## manganese disulphide (MnS₂) (space group P3̄m1)
r2SCAN+rVV10 results
interlayer distance in the bulk crystal: 5.68 Å
nearest atom-pair distance across the interlayer gap: 3.56 Å

## orthorhombic arsenic anhydride, S dopant on an O site, Wyck. 4a, frac. coords. 0.21 0.22 0.25
r2SCAN with HSE06 band edges results
PL FWHM (300 K, electron capture, initial charge +1): 0.63 eV

## scandium monosilicide (ScSi) (space group Pnma), (100) face, top layer Sc, then Si
r²SCAN results
mean tensile surface stress (τ11 + τ22)/2: 0.1 N/m

## ordered CdTe₀.₂₅Se₀.₇₅ (space group P4̄3m), Te-on-Cd antisite, under the most favorable growth conditions for the defect
r2SCAN+rVV10 with HSE06 band edges results
formation energy with the Fermi level at midgap: 1.65 eV